Crystal, Symmetry, System, Theory, Remark, Result
La2ThO5, R-3m, "element: O, temperature: 1200, vacancies: 2", "PET-MAD corrected by r²SCAN, by classical dynamics", -, "log10 of the O tracer diffusion coefficient (or its upper bound) at 1200 K with 2% O vacancies, from MD with a DFT-corrected potential -7.05 cm²/s; log O-ion conductivity (or upper bound) at 1200 K with 2% O vacancies -1.58 log₁₀ of S/cm; Arrhenius activation energy of oxygen diffusivity with 2% of oxygen sites unoccupied from MD simulations using a DFT-corrected machine-learning potential 0.78 eV"
orthorhombic perovskite yttrium cobaltite, -, -, "PET-MAD corrected by r²SCAN+U, by classical dynamics", an upper limit, "log10 of the O tracer diffusion coefficient (or its upper bound) at 1200 K with 2% O vacancies, from MD with a DFT-corrected potential -8.23 cm²/s; log O-ion conductivity (or upper bound) at 1200 K with 2% O vacancies -2.70 log₁₀ of S/cm"